DFT results

We ran r2SCAN on the (0001) surface plane of Be$_{2}$Zr (P6/mmm) and found that its surface formation energy is 2.25 J m-2.
We ran LDA on the (001) surface plane of FeB-type HfB (Pnma) and found that its surface formation energy is 2.90 J m-2.
We ran r2SCAN on the (116) surface plane of PdNi$_{2}$ (I4$_{1}$/amd) and found that its surface formation energy is 1.70 J m-2.
We ran r2SCAN on the (301) surface plane of ZnSr (Pnma) and found that its surface formation energy is 0.57 J m-2.
We ran r²SCAN+rVV10 on the (101) surface plane of Re$_{4}$InC$_{14}$O$_{14}$I$_{3}$ (P$\bar{1}$) (remark: perhaps lowered by a distortion) and found that its surface formation energy is 0.06 J m-2.
We ran r2SCAN on the (100) surface plane of Li$_{3}$KSiO$_{4}$ (I4/m) and found that its surface formation energy is 0.87 J m-2.
When the (0001) surface plane of Sb$_{8}$Te$_{3}$ (R$\bar{3}$m) is calculated with r²SCAN+rVV10, the surface formation energy is 0.21 J m-2.
We ran r2SCAN on the (0001) surface plane of AlFe$_{3}$Y$_{2}$ (R$\bar{3}$m) and found that its surface formation energy is 1.54 J m-2.
We ran r2SCAN on the (011) surface plane of NbRbN$_{2}$ (Pbca) (remark: may be polar) and found that its surface formation energy is 1.35 J m-2.
When the (100) surface of Sc5Sn4 (Pnma) is calculated with r2SCAN, the surface formation energy is 1.10 J m-2.
When the (01$\bar{2}$) surface plane of GeV$_{2}$O$_{6}$ (P$\bar{1}$) is calculated with r2SCAN, the surface formation energy is 0.62 J m-2.
When the (41$\bar{5}$0) surface plane of Cu$_{3}$PdLi$_{3}$ (P6$_{3}$/m) is calculated with r2SCAN, the surface formation energy is 0.89 J m-2.
When the (20-1) surface of Sc8Ni2Ru (C2/m) (no spin) is calculated with r2SCAN, the surface formation energy is 1.38 J m-2.
When the (11-20) surface of CdAl4Sb4S (R3m) is calculated with r²SCAN+rVV10, the surface formation energy is 0.70 J m-2.
We ran r2SCAN on the (110) surface plane of InGd$_{3}$O (Pm$\bar{3}$m) and found that its surface formation energy is 1.23 J m-2.
When the (101) surface plane of CuPt$_{17}$La$_{27}$ (P1) is calculated with r2SCAN, the surface formation energy is 0.82 J m-2.
When the (021) surface plane of Al$_{4}$Co (Cmmm) (no spin) is calculated with r2SCAN, the surface formation energy is 1.45 J m-2.
When the (0001) surface plane of Cd$_{2}$Mg$_{2}$KAs$_{3}$ (R$\bar{3}$m) is calculated with r2SCAN (remark: may be polar), the surface formation energy is 0.60 J m-2.
When the (14$\bar{5}$0) surface plane of BiCsF$_{6}$ (R$\bar{3}$) is calculated with r2SCAN, the surface formation energy is 0.12 J m-2.
When the (102) surface of Sc5TlGa2 (I4/mcm) is calculated with r2SCAN, the surface formation energy is 1.32 J m-2.
We ran r²SCAN+rVV10 on the (100) surface plane of PbGeS$_{2}$ (P2$_{1}$/m) and found that its surface formation energy is 0.24 J m-2.
We ran r2SCAN on the (21-31) surface of Ca7Mg4CdO12 (P3m1) and found that its surface formation energy is 1.11 J m-2.
When the (11$\bar{2}$2) surface plane of Pb$_{3}$Zr$_{5}$Te (P6$_{3}$/mcm) is calculated with r2SCAN, the surface formation energy is 0.92 J m-2.
We ran r2SCAN on the (001) surface of Cu2CdGeSe3S (Cm) (remark: may be polar) and found that its surface formation energy is 0.81 J m-2.
We ran r²SCAN+rVV10 on the (010) surface plane of InBiBa$_{2}$Se$_{5}$ (Cmc2$_{1}$) and found that its surface formation energy is 0.55 J m-2.
When the (001) surface plane of Ga$_{2}$BaTe$_{2}$Se$_{2}$ (Cccm) is calculated with r²SCAN+rVV10, the surface formation energy is 0.46 J m-2.
When the (111) surface plane of AuPd$_{7}$ (Fm$\bar{3}$m) is calculated with r2SCAN, the surface formation energy is 1.47 J m-2.
When the (111) surface plane of InO (Pbca) is calculated with r2SCAN, the surface formation energy is 0.95 J m-2.
We ran r2SCAN on the (114) surface plane of ZnSiBi$_{2}$ (I$\bar{4}$2d) and found that its surface formation energy is 0.48 J m-2.
When the (103) surface plane of Al$_{4}$Nb$_{2}$Tm (I4/mmm) is calculated with r²SCAN+rVV10, the surface formation energy is 2.20 J m-2.
When the (10$\bar{1}$0) surface plane of Pb$_{3}$MgLi$_{5}$ (P6$_{3}$/mcm) is calculated with r2SCAN, the surface formation energy is 0.47 J m-2.
We ran r2SCAN on the (102) surface plane of AgBaSF (P4/nmm) and found that its surface formation energy is 0.45 J m-2.